1. Ru(0001) fully covered with fcc-site H, surface Ru atom (bonded to H and 12 Ru; 2.1 Å below the adsorbate-free surface's top heavy atom; one of 3 alike) beside intact adsorbed SiH2(NEt2)2, surface coverage 0.63 nm⁻²: PBEsol ΔSCF on r2SCAN+rVV10 geometries (remark: its lab check passed, but had no case like this; at best metastable, as a reacted form is lower) Ru 3d5/2 core-level binding energy (CLBE, Fermi-level reference, aligned to one measured peak) 280.03 eV, ruthenium 3d5/2 core-electron binding energy shift (ΔCEBE) from the same level in the substrate 0.04 eV
2. non-crystalline Si3N4 functionalized with NH2 at 4.3 groups/nm² and NH at 4.3 groups/nm², Ru atom (in a molecule with no bond to the surface; bonded to 10 C) of intact adsorbed Ru(EtCp)2, surface coverage 0.86 nm⁻²: r2SCAN ΔSCF on r2SCAN+rVV10 geometries (remark: its lab check passed, but had no case like this; one small patch, and a learned potential made the glass; the surface is metastable, as it has a lower form; its calibration, in a metal, may not carry over; less sure for a transition metal in a compound) binding energy Eb of the ruthenium 3d5/2 level with respect to the vacuum level of the surface without adsorbates (calibrated to one measured line) 284.61 eV